DFT-PBEsol run on α-cristobalite SiO₂(101) surface with 4.9 single silanol groups per nm², band of the Hf-O stretch of OH bonded to Hf (mixed with the bend of OH bonded to Hf; the 2nd highest in wavenumber of 3 such; one mode per cell) at the reacting site after the step O-HfCl(OH)2* + H2O → O-Hf(OH)3* + HCl (earlier: HfCl4 binds at O-H and loses Cl as HCl, then H2O replaces the grafted group's Cl with OH, releasing HCl (twice)), in-plane cell area of 1.6 nm² (remark: the product may have lower forms) finished: mean length of the stretching bonds = 1.993 Å